First-principles data

According to r²SCAN, orthorhombic CuCa2 (Pnma) has a density of states at the Fermi level of 0.71 per eV per atom.
According to r²SCAN, Li5BS4 (Pmmn) has a formation energy from the elements of -1.23 eV atom⁻¹.